Computed values

Formula  Symmetry  System  Method  Remark  Result
AlN (aluminum nitride)  -  Si dopant on an Al site adjacent to a Li dopant on an Al site, charge 0, spin 1/2, about C1 symmetry, nucleus: Si with 4 N at 1.71 to 1.80 Å, part of the defect, 3.78 Å from the atom with the most spin  PBEsol on HSE06 geometries  the isotropic part lacks core polarization  ²⁹Si isotropic hyperfine coupling constant 1.22 MHz; anisotropic part b of the silicon-29 hyperfine interaction (where A∥ = a + 2b) -0.20 MHz
bond cleavage in SiI2OH* yielding SiI2* and OH* on a hexagonal MoSi2(10-11) surface terminated by Si atoms  -  -  r²SCAN+rVV10//rev-vdW-DF2  the same calculation in rev-vdW-DF2 missed its lab check  activation energy from the adsorbed reactant 0.15 eV
α-cristobalite SiO2(101) surface with 4.9 single silanol groups/nm²  -  reaction O-Ti(OEt)3* + H2O → O-Ti(OH)(OEt)2* + EtOH (co-reactant's ligand exchange; following O-H* + Ti(OEt)4 → O-Ti(OEt)3* + EtOH; the grafted Ti is bonded to one O of the surface), 1.63 nm² cell  r²SCAN+rVV10  this method missed its lab check on barriers  E_act (adsorbed reactants → TS) 0.28 eV; barrier height measured from the separated reactants -0.46 eV; transition-state energy relative to the adsorbed products 0.23 eV; effective activation barrier E_eff (maximum height of any state above any preceding state, desorption included) 1.05 eV
alpha-Al2O3  -  Y dopant on an Al site adjacent to a Hf dopant on an Al site, charge +1  r2SCAN  -  q_Bader(O) averaged over 3 atoms 1.6 Å from the defect center -1.53 e; q_Bader(O) averaged over 3 atoms 2.8 Å from the defect center -1.59 e; q_Bader(O) averaged over 3 atoms 3.0 Å from the defect center -1.55 e; q_Bader(Al) averaged over 3 atoms 3.0 Å from the defect center 2.51 e; q_Bader(O) averaged over 3 atoms 4.4 Å from the defect center -1.67 e
aq. H2SO5 oxidation of Si(GeH3)3-GeH3 (Si-Ge bond, SiGe cluster model)  -  3 further explicit waters, etchant at 1 mol/L, its parts already together, one-step oxidation  B3LYP-D4/C-PCM  this method missed its lab check; ωB97M-V's barriers for Ge and SiGe are far above those from measured etch rates  ΔG(lower → upper point) at T = 25 °C using the barrier-determining pair from ωB97M-V 112.4 kJ mol⁻¹
amorphous multicomponent oxide with In, Ga and Zn cations in a mole ratio of 3:2:1  -  O atom (bonded to 1 In and 2 Ga; 2.79 Å from the defect) at an O vacancy holding one H (charge -1; as H on metal; the missing O was bonded to 2 In and 2 Ga; nearest metals Ga at 1.6 Å, Ga at 1.7 Å, In at 2.5 Å, In at 2.9 Å and In at 3.5 Å)  LAK on r²SCAN geometries  such values missed their lab check; a learned potential made the glass; metals trap two of the electrons, and in HSE06 such forms are almost never as stable as charge +1; includes a lasting rearrangement of the glass  ¹⁷O quadrupolar coupling constant C_Q 4.13 MHz
amorphous In-Ga-Zn oxide (In:Ga:Zn = 2:1:1)  -  O atom (bonded to 3 In and 1 Ga; 2.61 Å from the defect) at an O vacancy holding one H (charge +1; as H on metal; the missing O was bonded to 1 In, 2 Ga and 1 Zn; nearest metals Ga at 1.8 Å, Zn at 1.8 Å, In at 2.2 Å, Ga at 2.9 Å and In at 3.7 Å)  HSE06 on r²SCAN geometries  such values missed their lab check; a learned potential made the glass; the sign means little, as η is near 1  ¹⁷O quadrupolar coupling constant C_Q 1.74 MHz
Si(111) surface with each outermost Si atom capped by one H atom  -  Cl atom (in ClOS; bonded to S) of reacted SOCl2 (split into ClOS (on Si) and Cl (on Si)), coverage 0.87 per nm²  HSE06 ΔSCF on r²SCAN+rVV10 geometries  its lab check passed, but had no case like this; other products may be lower; less sure, as electrons probably drifted into a level that the hole pulls down  EB(Cl 2p3/2) (adsorbate-free surface E_vac = 0, calibrated to one experimental line) 204.65 eV
oxygen interstitial (O_i) in a-InGaZnO4 quenched at a rate of 3 K/ps  -  mean over sites, Fermi level at the conduction band minimum, against ½O2  HSE06  a learned potential made the glass; not checked against measurements, and a related check on crystals missed  ΔEf (charge -2) -0.99 eV
gaseous GaCl2(hfac)  -  name: dichloro(hexafluoroacetylacetonato)gallium  r²SCAN-D4//ωB97X-D3(BJ)  not checked against measurements  IE_v 10.32 eV; adiabatic ionization energy (AIE) 10.07 eV; vertical electron affinity 2.17 eV; adiabatic electron affinity 2.84 eV; anion VDE 3.26 eV
clean (100) surface of TiN  -  etch step XeF2(g) → 2 F (each on 1 Ti) + Xe (near the surface, with no covalent bond to it) (XeF2 breaking its Xe-F bond), 1.16 nm² cell  RPBE//r²SCAN+rVV10  not checked against measurements  ΔE_rxn (separated reactants → product) -6.78 eV
gas-phase reaction NiCp(NO) → Ni(NO) + Cp  -  -  a collision-limit estimate on CCSD(T)//PBE0-D3(BJ) with Lindemann falloff  not checked against measurements; the program warned about an electronic state; a large T1 diagnostic  log10 of the upper limit to the rate constant in s⁻¹ at 300 °C in 100 Pa of N2 -24.4
Si(001)/SiO2 interface, model 3  -  Si dangling bond (backed by three Si, a model of the Pb1 centre) near the interface, 1.0 Å into the Si from interface 1, total charge 0, reaction: Si-H → H in one of that atom's back bonds  r2SCAN  one path at one site in one model; the same calculation in HSE06 missed its lab check  Ea (forward) 1.91 eV; back-reaction barrier, Eb,rev 0.04 eV; energy difference between final and initial states, E_f − Ei 1.87 eV
freestanding Hf0.5Zr0.5O2 membrane with (100) faces and 6 cation layers, derived from the antipolar orthorhombic Pbca polymorph  -  indexed on a 10.0 × 5.2 × 5.1 Å cell, Hf and Zr in alternate planes, with 2 NH3 taken up on each face per 27 Å² cell  r²SCAN+rVV10  the same calculation in HSE06 missed its lab check; sensitive to the arrangement of H; the k-mesh can miss a band edge  ionization energy from the bulk VBM averaged over both surfaces 4.63 eV
bare tetragonal SrTiO3(001), TiO2-ended  -  ordered monolayer of the phosphonic acid C4H11O3P (R-PO(OH)2 → RPO3H* + H*, R = butyl, H* on a surface anion), 2.2 molecules per nm², 2 per cell  rev-vdW-DF2  this kind of calculation missed its lab check; such changes were mostly too negative  work function shift ΔΦ on coating (vacuum-level step, excluding band bending) -0.67 eV
Ta4N5 (tantalum nitride)  I4/m  interstitial Re diffusion  r2SCAN  not checked against measurements; a lower path may be missing  migration energy for three-dimensional diffusion 4.55 eV; solution energy at the highest saddle point, relative to bulk Re 8.33 eV
H-covered 4H-SiC(0001) with one adatom bound to each topmost Si  -  etch step (*C)3Si• + HF(g) → (*C)3SiF + H(g) (the dangling bond taking F from HF), 0.98 nm² cell  transition-state theory on HSE06-D3(BJ)//r²SCAN+rVV10 with a ωB97M-V cluster correction  r2SCAN+rVV10 missed its lab check on barriers; a lower path may exist; on the hexagonally stacked one of this polytype's two terraces; semilocal DFT tends to lower or remove radicals' barriers  common logarithm of the rate in s⁻¹ per empty site for crossing the barrier from the gas at 1 Torr and 25 °C -8.4; common logarithm of the rate in s⁻¹ per empty site for crossing the barrier from the gas at 1 Torr and 250 °C -3.3; common logarithm of the rate in s⁻¹ per empty site for crossing the barrier from the gas at 1 Torr and 600 °C -0.4; log₁₀ of the surface reaction rate constant k (s⁻¹) from the adsorbed state at 25 °C -1.4
amorphous ternary oxide containing indium and gallium in a mole ratio of 2 to 1  -  O atom (bonded to 1 In and 2 Ga; 2.92 Å from the defect) at interstitial H (charge -1; as H on metal; nearest metals In at 1.8 Å, Ga at 2.5 Å, Ga at 2.8 Å, Ga at 2.9 Å and Ga at 3.0 Å)  HSE06 on r²SCAN geometries  such values missed their lab check; a learned potential made the glass; usually not the lowest form at this charge; includes a lasting rearrangement of the glass  ¹⁷O quadrupolar coupling constant C_Q 4.80 MHz
amorphous Si2N2O with 1.7 NH2, 3.4 OH and 3.4 NH per nm²  -  etch step (*NH)2(*O)Si(OH) + HF(g) + NH3(g) → (*NH)2SiF(OH) + *OH + NH3(g) (HF breaking the Si-O back bond, with NH3 as the proton's relay), at the Si that starts bonded to O at 1.62, O at 1.66, N at 1.70 and N at 1.73 Å, whose 1.66 Å bond breaks, 1.18 nm² cell  r²SCAN+rVV10  its edge-sharing tetrahedra may be unusually reactive; one patch of a glass that a learned potential made; one site of one small amorphous model; the surface is metastable, as it has a lower form  highest occupied energy level of the slab relative to vacuum after the reaction step and removal of any gaseous product -5.87 eV; lowest unoccupied orbital energy ε_LUMO of the slab relative to E_vac (post-step, any volatile product removed) -1.41 eV; shift in the out-of-plane dipole per cell relative to the pre-step surface (positive toward vacuum, after reaction and loss of any volatile product) -0.18 e Å
baddeleyite-type HfO2  -  Pb dopant on a Hf site, charge -1, spin 1/2, about C1 symmetry, nucleus: O with 3 Hf at 2.08 to 2.21 Å and 1 Pb at 2.40 Å, 2.4 Å from the atom with the most spin  HSE06  this charge is never the stable one  smallest-magnitude principal value of the ¹⁷O hyperfine tensor -34.4 MHz; intermediate-magnitude principal value of the ¹⁷O hyperfine tensor -34.5 MHz; largest-magnitude principal value of the ¹⁷O hyperfine tensor -60.3 MHz; core-polarisation term of the isotropic ¹⁷O HFCC 6.53 MHz
wet-etch step in which H2O2 cleaves the Al-N bond of Al(OH)2(H2O)-NHAl(OH)2(H2O), a cluster representing AlN, in water without breaking its own O-O bond  -  3 further explicit waters, etchant at 1 mol/L, a path on which the metal first binds the new group  ωB97M-V/SMD//B3LYP-D4  this method missed its lab check; the metal has fewer neighbors than in many solids, so may react far more easily than its film; the metal may hold too few waters; ωB97M-V's barriers on metals are below measured ones; forms with a further bridge, which can be much lower, were left out  gas-phase electronic energy component of the Gibbs free energy of activation at 25 °C 74.4 kJ mol⁻¹; contribution of implicit solvation to the free energy of activation at 25 °C 6.3 kJ mol⁻¹; ZPE contribution to ΔG‡ at 25 °C -12.7 kJ mol⁻¹; ΔH_therm contribution to ΔG‡(25 °C) 0.4 kJ mol⁻¹; entropic barrier −TΔS‡ at 25 °C -1.1 kJ mol⁻¹
MgZn7Se8 (magnesium zinc selenide)  F-43m  Mn dopant on a Zn site, an ordered alloy, on the 4b site with 4 Se neighbours at a mean 2.47 Å  r2SCAN  -  N_unpaired (q = 0) 5; m_loc(Mn), q = 0, PAW-sphere projection 4.40 μB
amorphous ternary oxide containing gallium and zinc in a mole ratio of 1 to 1  -  O atom (of a hydroxyl; neighbours Zn at 1.95 Å (which has 4 O), Zn at 1.95 Å (4 O), Zn at 2.35 Å (4 O); H at 0.970 Å; 0.97 Å from the defect) at interstitial H (charge +1; as a hydroxyl; nearest metals Zn at 2.3 Å, Zn at 2.4 Å, Zn at 2.5 Å, Zn at 2.8 Å and Zn at 3.2 Å)  LAK with a full core hole on r²SCAN geometries  such values missed their lab check; a learned potential made the glass  chemical shift of the O K absorption edge onset vs. the same atom with the defect absent 1.92 eV; ΔE_centroid (O K-edge XAS, relative to the same atom without the defect) 0.73 eV
clean Al(110) surface after addition of 8.9 F/nm²  -  recoil ejection of AlF from the surface, kick along the outward normal to the group AlF as a whole with ligands that it shared with its neighbours, which has 7 Al-Al and 1 F-Al bonds to the surface and whose Al lies 4.31 Å below the highest atom, 0.90 nm² cell at 0 K  r2SCAN  this method missed its lab check on differences between elements' cohesive energies  unrelaxed removal energy of neutral AlF (all atoms fixed) 4.57 eV
Al/Ru-terminated RuAl(110) with one Ru atom 4.2 Å below the surface replaced by Sb  -  -  rev-vdW-DF2  this method missed its lab check on pure metals  reaction energy of Sb-for-Ru substitution by SbH3 gas, with 3/2 H2(g) and solid Ru as by-products 0.28 eV
rock-salt CaO supercell with 2 of its 16 Ca atoms replaced by Sr  -  one quasi-random cell, stress-free, space group Fmmm  r²SCAN+rVV10  not checked against measurements  O contribution to the valence band maximum 0.97; Ca-projected weight of the conduction band edge 0.81; Sr-projected weight of the conduction band edge 0.16
rhombohedral BaTiO3  -  Au dopant on a Ti site, with the pure elements as reservoirs  HSE06  a hybrid suits this metal reservoir poorly; not checked against measurements  formation energy (EF = Eg/2) 11.15 eV; favoured charge state with the Fermi energy at the middle of the band gap -1 e; formation energy at the VBM for charge state +1 9.98 eV; formation energy at the VBM for charge state -1 13.23 eV; formation energy at the VBM for charge state -2 15.48 eV; formation energy at the VBM for charge state -3 18.26 eV
Ge  -  substitutional Ta  HSE06  a further charge may be stable; this method missed its lab check  highest stable charge q 0.00 e; minimum stable charge q_min -1 e
GaN (gallium nitride)  -  Ca dopant on a Ga site adjacent to an As dopant on a N site, charge +2, spin 1/2, about C1 symmetry, nucleus: As with 1 N at 1.88 Å and 2 Ga at 2.36 to 2.38 Å, part of the defect and with the most spin  HSE06  the isotropic part lacks core polarization; in a test radical the isotropic part was over 25% off the all-electron value  smallest-magnitude principal value of the ⁷⁵As hyperfine tensor -79.5 MHz; ⁷⁵As A-tensor principal value (second largest in magnitude) -83.3 MHz; principal HFCC A(⁷⁵As), greatest in magnitude 459 MHz
RuO2 (ruthenium oxide)  P42/mnm  rutile-type structure, in tension along [100], other stresses relaxed  r2SCAN  run without spin, though a magnetic state lies lower at the highest stress; past the first instability in r2SCAN  σ_true at 32.5% tensile strain 44.7 GPa
Ni2Si (nickel silicide)  Pnma  added Sb atom, having taken the site of one Si, which it pushed off  r2SCAN  -  partial charge on antimony from Bader analysis 0.36 e; atomic magnetic moment of antimony 0 μB; relaxation volume ΔV_rel 28.2 Å³; shortest Sb-Ni interatomic distance 2.41 Å; shortest Sb-Si interatomic distance 3.07 Å
scission of surface-bound Ir(CH2CHCH2)3 into surface-bound Ir(CH2CHCH2)2 and CH2CHCH2 on Ir(100)  -  -  RPBE//rev-vdW-DF2  -  activation energy from the adsorbed reactant 0.47 eV; transition-state energy relative to the gas-phase reactant 0.27 eV